DFT results

crystal	space group	functional	volume [Å³/atom]
Sr3Mn2O8	Imm2, #44	r²SCAN+U	14.2
Ca2InGa2	P4/mbm	DFT (PBE)	25.4